Calculated properties

LDA run on CsPbSnI5 [Fmmm, no. 69] finished: shear modulus (Hill average) = 11.80 GPa, Young's modulus (Hill average) = 29.62 GPa, Poisson's ratio (Hill average) = 0.256, longitudinal speed of sound in a polycrystal = 2.420 km/s, transverse speed of sound in a polycrystal = 1.387 km/s
MACE-MPA-0 (machine-learned potential) run on NaLiTa2O6 [R3, no. 146] finished: elastic constant C44 = 65.38 GPa, Poisson's ratio (Hill average) = 0.222, longitudinal speed of sound in a polycrystal = 5.348 km/s, transverse speed of sound in a polycrystal = 3.197 km/s, elastic Debye temperature = 463.8 K
PBEsol run on Mg2SiO4 [Fd-3m], +1.8% shear strain between [001] and [110] finished: calculated band gap = 4.61 eV [experiment: unstrained Mg2SiO4 (forsterite, olivine, Pnma): band gap = 8.8 eV (approximate)]
SCAN run on Ti4H5 [P-42m, no. 111], (001) in-plane biaxial strain of +1.5% finished: density of states within about 0.2 eV of the Fermi level = 0.529 states/eV per atom
GW (G₀W₀@PBE) run on MgZnTe2 [P-4m2, no. 115] finished: calculated band gap = 2.34 eV
PBEsol run on Pb2ZrHfO6 [Pmm2] finished: calculated smallest direct gap = 2.459 eV
rev-vdW-DF2 run on Cr2SbBr2I [Pmm2, no. 25] finished: density of states within about 0.2 eV of the Fermi level = 0.493 states/eV per atom, spin polarisation near the Fermi level = 82.23 %, largest spin moment on one atom = 3.369 μB
LDA run on GaAlN2 [P4/mmm, no. 123], (001) in-plane biaxial strain of +1.6% finished: volume = 8.9 Å³ per atom